At the r²SCAN+rVV10 on rescaled rev-vdW-DF2 geometries level, C in-diffusion at the N-terminated ε-TaN(10-11) surface (1.2 C atoms/nm², from its most stable site up to 2.15 Å deep to that 2.15 to 4.3 Å deep) (remark: not checked against measurements; a host atom moved far off its site; metastable, as a structure with a displaced host atom lies lower; the saddle leads to a state with a displaced host atom; not the effective barrier, as the route passes a lower minimum that would trap the atom) shows an energy of the saddle point relative to the starting site, without zero-point energy of 3.07 eV.